When Mn(HO2)(H2O)5⁺ (aq) (octahedral, sextet, ligand bound by 1 O, protonated at O; ligand, in any protonation state: peroxide) is calculated with B3LYP-D4/C-PCM with no outer waters, the internuclear distance between the most positively charged H and the O bonded to it is 0.971 Å, the ZPE is 356.3 kJ/mol and the CN_Mn is 6.

We ran LAK on r2SCAN geometries on a Ga atom (bonded to 5 O; 2.77 Å from the defect) at interstitial H (charge -1; as H on metal; nearest metals Ga at 1.6 Å, Ga at 2.5 Å, Ga at 2.8 Å, Ga at 3.0 Å and Ga at 3.3 Å) in amorphous Ga-Zn oxide (Ga:Zn = 5:1) (remark: such values missed their lab check; a learned potential made the glass; usually not the lowest form at this charge; the sign means little, as η is near 1) and found that its ⁷¹Ga C_Q is -13.9 MHz.

We ran vdW-DF2 on Si(nPr)(OMe)3 adsorbed on TiN(111), with a full layer of NH in the places of the next N (coverage 0.68 per nm², intact) (remark: not checked against measurements; an idealized termination) and found that its adsorption energy E_ads (negative = exothermic) is -0.69 eV.

When an O vacancy near the interface of amorphous Al2O3 on amorphous InGa3Zn2O8 (0.8 Å into the amorphous InGa3Zn2O8 from interface 2) is calculated with HSE06 (remark: one site in one model; shallow levels aren't counted; a lower structure may be missing), the only stable charge state within the gap of amorphous InGa3Zn2O8 is 2 e.

We ran DLPNO-CCSD(T)/CBS//B3LYP-D4 plus ωB97M-V/SMD solvation on the reaction in which H2O2 in water oxidizes the silicon–germanium bond of the SiGe model cluster SiH3-GeH3 (3 further explicit waters, etchant at 1 mol/L, multistep oxidation) (remark: this method missed its lab check; ωB97M-V's barriers for Ge and SiGe are far above those from measured etch rates) and found that its Gibbs energy of activation at 25 °C taken as the largest increase from the reactants or any preceding minimum is 140.9 kJ/mol and its log10 of the pseudo-first-order Eyring rate constant per bond in s⁻¹ at 25 °C and 1 mol/L etchant is -11.9.

When the gas-phase reaction MoI3 + NH3 → MoI2(NH2) + HI is calculated with PBE0-D3(BJ), the imaginary frequency of the transition state (absolute value) is 394 cm-1, the interatomic distance between nitrogen and hydrogen in the transition state, for the bond that breaks is 1.728 Å, the interatomic distance between molybdenum and iodine in the transition state, for the bond that breaks is 3.247 Å, the d(I-H) of the forming bond in the transition state is 1.705 Å and the d(Mo-N) of the forming bond in the transition state is 1.970 Å.

We ran PBE0-D3(BJ)/SMD//B3LYP-D4 on hydrolysis of Si(OSiH3)(OH)F–OSiH3 (a cluster mimicking SiO2) at the Si–O bond promoted by H3PO4(aq) (3 further explicit waters, etchant at 1 mol/L, associative path) (remark: this method missed its lab check) and found that its Gibbs energy of activation at 25 °C taken as the largest increase from the reactants or any preceding minimum is 64.9 kJ/mol and its log10 of the pseudo-first-order Eyring rate constant per bond in s⁻¹ at 25 °C and 1 mol/L etchant is 1.4.

When the gas-phase protolysis RuOF4 + N2H4 → RuO(NH2NH)F3 + HF is calculated with CCSD(T)//ωB97X-D3(BJ) (remark: the same calculation in ωB97M-V missed its lab check on transition metals' reaction enthalpies), the ΔH_rxn at 298 K is -151.4 kJ/mol.

When a freestanding (111)-oriented Hf0.5Zr0.5O2 thin film 5 cation layers thick, cut from the ferroelectric orthorhombic Pca2_1 phase (polar axis c, Hf and Zr in alternate planes, with 1 × (O added as a peroxide) on each face per 45 Å² cell) is calculated with r2SCAN+rVV10 (remark: not checked against measurements), the bulk-normalized polar displacement at the slab center (component along the bulk polarization) is 75 %, the magnitude of the in-plane cation off-centering relative to the anions at the slab center is 0.218 Å and the polar displacement of cations relative to anions at the film center, toward the positive surface is 0.062 Å.

When the recoil ejection of Cl from the surface of Cl-modified Cu(100) (3.9 Cl nm⁻² added to the bare surface) (kick along the outward normal to the Cl atom, which has 4 Cl-Cu bonds to the surface and is outermost, 1.01 nm² cell at 0 K, one trajectory after a recoil of 3.758 eV) is calculated with r2SCAN molecular dynamics (remark: the fragment may still share charge with the slab where its flight was stopped), the ΔE_pot at 13.26 fs is 0.57 eV, the ΔE_pot at 24.61 fs is 1.26 eV, the ΔE_pot at 40.57 fs is 2.01 eV, the ΔE_pot at 60.02 fs is 2.54 eV and the ΔE_pot at 79.22 fs is 2.81 eV.

We ran PBEsol on tetragonal (P42/nmc) ZrO2 co-doped with 6.25 at.% Ga and 6.25 at.% Ta (cation basis) (stress-free, one quasi-random Zr28Ga2Ta2O64 cell) (remark: the same calculation in r2SCAN+rVV10 missed its lab check) and found that its ΔE vs. Pca2_1 is 4.4 meV per formula unit.

When pseudomorphic copper on palladium (111) (1 monolayer) is calculated with r2SCAN+rVV10 (remark: the program warned about an electronic state; the slab's magnetism may be an artefact), the work function is 4.74 eV, the minimum first-layer–substrate Pd distance is 2.58 Å, the net Bader charge per atom of the first layer is 0.10 e, the absolute value of the Hirshfeld-projected spin moment per atom, top layer is 0.01 μ_B and the Ed − EF of the surface layer is -1.87 eV.

We ran binary-encounter-Bethe (BEB) theory on Hartree-Fock orbitals with an ωB97M-V threshold on gaseous W(C2H4)(CO)4 (name: tetracarbonyl(ethylene)tungsten) (remark: not checked against measurements; Hartree-Fock's electronic state may differ from DFT's) and found that its total ionisation cross section σ_ion for 50 eV electrons is 18.5 Å², its total ionisation cross section σ_ion for 70 eV electrons is 20.2 Å², its total ionisation cross section σ_ion for 100 eV electrons is 20.2 Å², its total ionisation cross section σ_ion for 200 eV electrons is 16.8 Å², its total ionisation cross section σ_ion for 500 eV electrons is 10.2 Å² and its total ionisation cross section σ_ion for 1000 eV electrons is 6.31 Å².

We ran HSE06 ΔSCF on r2SCAN+rVV10 geometries on a surface Al atom (bonded to 3 N, and to C of the adsorbate; 0.1 Å above the adsorbate-free surface's top heavy atom; one of 2 alike) beside intact adsorbed InMe3 on AlN(10-10) (clean surface) (coverage 1.08 per nm²) (remark: its lab check passed, but had no case like this; partly dissociated, with a bond stretched by over 18%; its calibration, in a metal, may not carry over; at best metastable, as a reacted form is lower) and found that its Al 2p3/2 XPS peak position on a binding-energy scale zeroed at the adsorbate-free surface's vacuum level and calibrated with one measured line is 77.34 eV.

When N at the asymmetric 104° grain boundary (2 -3 5)/(-1 0 -1) in MnP-type NiSi (lowest arrangement found, 3.16 solute atoms per nm²) is calculated with PBEsol (remark: not checked against measurements; the solute changed the boundary's structure; a lower structure may exist; may depend on the cell's size), the mean E_seg per solute atom (vs. most stable site in bulk NiSi, negative = bound) is -2.26 eV.

We ran r2SCAN+rVV10 on a top Al atom (originally bonded to 4 F and 2 O) carrying 1 I (the surface has 1 F fewer) on amorphous-phase AlOF (in a rebuilt form of the surface, 1.39 nm² cell) (remark: one site of one small amorphous model) and found that its Bader charge of the Al atom is 2.57 e, its outward relaxation of the Al atom is 0.02 Å, its shortest bond distance from the Al atom to the surface is 1.81 Å and its residual coordination number of the Al atom to the surface is 5.

When an interstitial Li solute atom in hydrogenated amorphous silicon carbonitride SiCN:H (39% H) (mean over cells' lowest sites) is calculated with HSE06 on r2SCAN geometries (remark: not checked against measurements; the glass is a bond-switching model; charge or spin leaves the guest in some cells), the (1+/0) CTL above the VBM is 3.40 eV.

We ran binary-encounter-Bethe (BEB) theory on Hartree-Fock orbitals with an ωB97M-V threshold on gaseous HfO(OH) (name: hydroxooxohafnium) (remark: not checked against measurements; Hartree-Fock's electronic state may differ from DFT's) and found that its total ionisation cross section σ_ion for 8 eV electrons is 0.142 Å², its total ionisation cross section σ_ion for 10 eV electrons is 0.581 Å², its total ionisation cross section σ_ion for 12 eV electrons is 0.956 Å², its total ionisation cross section σ_ion for 15 eV electrons is 1.93 Å², its total ionisation cross section σ_ion for 20 eV electrons is 3.57 Å² and its total ionisation cross section σ_ion for 30 eV electrons is 5.64 Å².

When the recoil ejection of SiF from the surface of Si(100)-(2×1), with one H on each dimer atom, then modified (H replaced by F: 6.8 per nm²) (kick along the outward normal to the group SiF as a whole, which has 3 Si-Si bonds to the surface and whose Si lies 1.51 Å below the highest atom, 1.18 nm² cell at 0 K, one trajectory after a recoil of 8.461 eV) is calculated with r2SCAN molecular dynamics, the SiF kinetic energy perpendicular to the surface at 9.01 fs is 7.47 eV, the SiF kinetic energy perpendicular to the surface at 18.86 fs is 5.33 eV, the SiF kinetic energy perpendicular to the surface at 30.74 fs is 3.39 eV, the SiF kinetic energy perpendicular to the surface at 45.5 fs is 2.54 eV, the SiF kinetic energy perpendicular to the surface at 61.26 fs is 2.04 eV and the SiF kinetic energy perpendicular to the surface at 81.16 fs is 1.48 eV.

When a free-standing (001) film of 6 cation layers cut from tetragonal (P42/nmc) ZrO2 (indexed on a 3.6 × 3.6 × 5.2 Å cell, with 1 NH3 taken up on each face per 26 Å² cell) is calculated with r2SCAN+rVV10 (remark: not checked against measurements; the film left that phase as it relaxed, and what it became depends on the search), the surface excess energy per unit area relative to the parent crystal and gaseous NH3 at 0 K, averaged over both sides is 0.904 J/m2, the excess energy over the bulk monoclinic (P21/c) polymorph and free NH3 molecules at 0 K is 303.9 meV per cation and the average adsorption energy E_ads per NH3 molecule, referenced to the clean slab (negative if favourable) is -1.202 eV.

We ran harmonic transition-state theory on optB88-vdW//rev-vdW-DF2 on Me-amd transfer from adsorbed Al(CH3CH(CH2)CH3)2(Me-amd) to the Al/Co-terminated CoAl(110) surface (leaving adsorbed Al(CH3CH(CH2)CH3)2) (Me-amd: N,N'-dimethylacetamidinate) (remark: the same calculation in rev-vdW-DF2 missed its lab check on barriers) and found that its log10(k_rev/s⁻¹) at 300 °C, per site at unit coverages is 7.8 and its log10 of the reaction probability per incident gas molecule at 300 °C is 0.0.

We ran r2SCAN on an O atom (bonded to 4 In; 3.43 Å from the defect) at an O vacancy (charge +2; the missing O was bonded to 3 In and 1 Ga; nearest metals Ga at 1.9 Å, In at 2.3 Å, In at 2.5 Å, In at 2.5 Å and In at 3.4 Å) in amorphous In-Ga oxide (In:Ga = 3:1) (remark: such values missed their lab check; a learned potential made the glass; includes a lasting rearrangement of the glass) and found that its ¹⁷O QCC (C_Q) is 2.79 MHz and its electric-field-gradient (EFG) asymmetry η is 0.84.

When the Cl adatom on free-standing penta-PdSe2 monolayer is calculated with HSE06 (remark: a hybrid suits the metal reservoir poorly; not checked against measurements), the uncharged-defect formation energy (μ from Cl2 gas) is 0.21 eV.

We ran r2SCAN+rVV10 on the reaction Si-O + HF → Si-F + H-O of one molecule with one Si-O bond in bond-switching model of amorphous SiO2 at normal density (at one 1.63 Å bond picked as typical, with the attacked Si bonded to 4 O, and the leaving O to 2 Si at an angle of 130° to the bond, in the product) (remark: the glass is a bond-switching model) and found that its q_Bader(attacked Si) is 3.28 e, its Bader charge q(O) of the leaving atom is -1.49 e, its net Bader charge on the reacting molecule's F is -0.85 e and its q_Bader(transferred H) is 0.67 e.